## α-quartz silicon dioxide, Hf atom occupying a Si lattice site adjacent to a S atom occupying an O lattice site (Hf<sub>Si</sub>–S<sub>O</sub>), charge +3, spin 1/2, about C1 symmetry, nucleus: O with 2 Si at 1.59 to 1.64 Å, 3.01 Å from the atom with the most spin
r2SCAN on HSE06 geometries results
remark: in a test radical the isotropic part was over 25% off the all-electron value
a<sub>iso</sub>(¹⁷O): -6.80 MHz
anisotropic ¹⁷O hyperfine coupling constant b (A∥ = a + 2b): -2.23 MHz

## monoclinic HfO2 [P21/c], C on O's site next to La on Hf's site, charge +2, spin 1/2, on the O site with 3 Hf at a mean 2.08 Å, about C1 symmetry, nucleus: Hf with 7 O at 2.04 to 2.26 Å and 1 C at 2.47 Å, 2.47 Å from the atom with the most spin
DD-PBE0 on HSE06 geometries results
remark: the isotropic part lacks core polarization
A<sub>iso</sub>(¹⁷⁷Hf): -9.61 MHz
¹⁷⁷Hf dipolar HFC A<sub>dip</sub> (A∥ = A<sub>iso</sub> + 2A_dip): 1.73 MHz